DFT results

formula & space group & system & lab value & functional & result \\
\hline
NaV3N4 & P-3m1 & (01-12) slab & - & DFT (r2SCAN) & WF 4.1 eV \\
ScZr3C4 & R-3m & (01-18) slab & - & DFT (r2SCAN) & WF 4.4 eV \\
KPO3 & P213 & - & KPO3 (monoclinic, P21/c): formation enthalpy = -1246 kJ/mol & BEEF-vdW & formation energy per atom -2.3 eV atom⁻¹ \\
Sc2WO6 & P321 & interstitial hydrogen (H_{i}) & - & derived from HSE06, and from the study of a defect (r2SCAN, against HSE06's band edges, with one trapped carrier's self-interaction removed), and from the study of a defect (r2SCAN, against HSE06's band edges) & defect formation energy of hydrogen in the +1 charge state at the hydrogen donor transition level 1.08 eV \\
monoclinic PbCrO4 & - & - & density = 6.12 g/cm³ (crocoite), cohesive energy = 2519.2 kJ/mol, or 4.3516 eV per atom (standard enthalpy of atomisation at 298 K) & DFT (r2SCAN) & calculated density 6.09 g/cm3; E_compound − E_competing phases -92 meV atom⁻¹; energy of cohesion 4.71 eV atom⁻¹ \\
Zr8Ga3Ge11BiTe & Amm2 & - & - & DFT (r2SCAN) & E_compound − E_competing phases 28 meV atom⁻¹; DOS at the Fermi level 0.26 per eV per atom \\
Li2CdGeSeS3 & Pmn21 & - & - & HSE06+D3 & magnetic moment 0.0 μB per atom \\
Ir2ZnGe2 & P-4c2 & - & - & DFT (r2SCAN) & volume 16 Å³/atom \\